Calculated properties

Calculations on a (1 0 0)-oriented Pb<sub>5</sub>S<sub>4</sub>Se surface in I4/mmm, No. 139 (film thickness 8.3 Å) with RPBE yield an IP of 4.35 eV.